r2SCAN + Kubo-Greenwood on PBEsol geometries predicts that randomly located hydrogen interstitial defects (H_i) in Co (P6_3/mmc, no. 194) (12.0 defects per 100 lattice sites, initialized ferromagnetically, no phonons, orientationally averaged) (remark: not checked against measurements; the extrapolation to zero broadening is over 20% unsure; functionals differ widely on it; this functional tends to overestimate metals' moments) has a ρ_0↑ (↑ = spin parallel to the starting moments) of 38 μΩ cm and a single-spin-channel residual resistivity ρ_0 (spin antiparallel to the initial magnetisation) of 23 μΩ cm. a collision-limit estimate on PBE0-D3(BJ) gives the gas-phase reaction CoCl2(tmeda) → CoCl2 + tmeda (tmeda: tetramethylethylenediamine) (remark: not checked against measurements) a maximum possible log10 k∞ at 200 °C, k∞ in s⁻¹ of -4.5, a maximum possible log10 k∞ at 300 °C, k∞ in s⁻¹ of -0.5 and a maximum possible log10 k∞ at 400 °C, k∞ in s⁻¹ of 2.3. rev-vdW-DF2//r2SCAN+rVV10 gives the removal of one surface atom as IrF4(g) on F adsorbed on clean Ir(111), coverage 5.2 nm⁻² (0.76 nm² supercell) (remark: not checked against measurements; an upper bound) a removal energy of the most easily removed site found, with surface species providing any ligands of 5.30 eV. rev-vdW-DF2//r2SCAN+rVV10 gives the reaction HfCl4 → HfCl3* + Cl* at a full inhibitor layer of trichloro(propyl)silane (bound by Si(nPr)Cl3 → SiC3H7Cl* + 2 Cl*; 1.3 per nm²) on clean Ru(0001) surface (surface cell area 1.57 nm²) (remark: not checked against measurements; a higher saddle may lie on the way; the inhibitors move aside, over an unknown barrier) a saddle-point energy relative to the isolated reactants of -1.68 eV, a transition-state energy relative to the adsorbed state of 0.31 eV and a shift of the transition-state energy by the inhibitor, inhibited less uninhibited surface, each at its best site of 0.65 eV. rev-vdW-DF2//r2SCAN+rVV10 gives CoCp(CO)2 adsorbed on bare monoclinic HfO2(-111) (intact molecule, surface coverage 0.76 nm^-2) (remark: not checked against measurements) a ΔE_ads (negative means binding) of -1.16 eV. ωB97M-V/SMD//B3LYP-D4 predicts that the first intermediate in the aqueous cleavage of the Si-O bond of Si(OH)3-OGe(OH)3 (a cluster model of SiGe's oxide) by HF2⁻ (3 further explicit waters, etchant at 1 mol/L, associative path; at this point: adduct) has a Si-O WBO (bond to leaving group) of 0.69, an intrinsic atomic orbital partial charge on the central silicon atom of 1.91 e, an IAO atomic charge on the departing O atom of -0.99 e and a Si-F WBO (newly formed bond) of 0.45. PBE0-D3(BJ) predicts that gaseous Zn(NiPr2)2 has a Zn-L bond length (L bound through N) of 1.804 Å, a q_IAO of the central Zn of 1.33 e and a central-atom Zn charge from Bader charge analysis of 1.06 e. PBEsol at r2SCAN's lattice predicts that a substitutional C impurity at the Al site complexed with a substitutional C impurity at the O site in α-Al2O3 (charge -1, C1 symmetry, local vibrational mode: the 2nd highest of 3) (remark: its lab check passed, but had no case like this) has a harm. freq. of 945 cm-1. HSE06 hybrid DFT gives one N atom replacing one O atom in a-InGaZnO4 cooled at a rate of 270 K ps⁻¹ (in place of an O atom that was bonded to two Ga (1.83, 1.99 Å) and two In (2.21, 2.45 Å)) (remark: a learned potential made the glass; not checked against measurements, and a related check on crystals missed; a single hole may be bound too weakly; one site in one model; may include the glass's own relaxation) a trap depth E_c − E_t (+1/0) of 1.00 eV, a trap depth E_c − E_t (0/−1) of 1.14 eV, a trap level E_t − E_v (+1/0) of 1.33 eV and a trap level E_t − E_v (0/−1) of 1.19 eV. DD-PBE0 gives H_i in a-In-Ga-O (In:Ga = 1:5) (realization no. 8 of the 180-atom cell, electron chemical potential at the CBM, atomic reference ½H2) (remark: a learned potential made the glass; not checked against measurements) a formation energy at the most stable site in charge state +1 of -0.02 eV, an energy of formation at the most favourable site (charge -1, only the hydride included at -1) of -0.10 eV and a formation energy E_f at the most favorable site for OH with two neighboring trapped electrons at charge -1 of -0.75 eV. B2GP-PLYP-D3(BJ)//ωB97X-D3(BJ) predicts that the gas-phase dissociative ionization e⁻ + Mg(NH2)(NEtMe) → Mg(NH2) + NEtMe⁺ (rearranged) + 2 e⁻ (remark: not checked against measurements) has a thermochemical onset at 0 K of 8.13 eV. r2SCAN meta-GGA gives a native Si interstitial in 4H-SiC (4H polytype, charge -2, C1 symmetry, local vibrational mode: the highest of 4 found about its light atoms, mostly of atoms other than the defect's Si) (remark: further local modes may be missing; may lie within the host's longitudinal optical band) a harm. freq. of 976 cm-1.